Simulation summary

Formula	Symmetry	Theory	Result
LiTl2USe4	P2/m	r²SCAN+rVV10 shifted to the HSE06 gap	refractive index at 589 nm for light polarized at 37° to a 3.08; refractive index at 589 nm for light polarized along b 3.27; refractive index at 20° from [001] at a wavelength of 589 nm 3.60
Hf3CoAl3Ge2	P-62m, hexagonal	DFT-r2SCAN	Fermi-level DOS including spin-orbit effects 0.38 per eV per atom
Pd8Zn2Se	Immm, orthorhombic	DFT-r2SCAN	average Bader volume per Pd atom 16.3 Å^3; average Bader volume per Zn atom 11.4 Å^3; average Bader volume per Se atom 15.0 Å^3
K2Li2PbO4	C2/m, monoclinic	DFT-r2SCAN	electronic band gap at the r2SCAN level without SOC 2.17 eV